{"formula": "SiC", "sg": "P6₃mc", "case": "N interstitial at the C-core 90° basal Shockley partial dislocation, 4H polytype, Burgers vector 1/3⟨1-100⟩, line along ⟨11-20⟩, glide plane (0001), core structure: glide set, with the double-period reconstruction, one defect per 12.3 Å of line", "xc": "HSE06 on r²SCAN geometries", "remark": "not checked against measurements", "most stable charge state at the dislocation core with the Fermi level at mid-gap [e]": 0.00, "stable q (bulk site, E_F − E_V = E_g/2) [e]": 0.00, "core-site defect level (+1/0) above bulk E_v [eV]": 1.38, "core-site defect level (0/-1) above bulk E_v [eV]": 2.42, "ε(+3/+1) − E_VBM in the bulk [eV]": 0.67, "ε(+1/0) − E_VBM in the bulk [eV]": 0.96}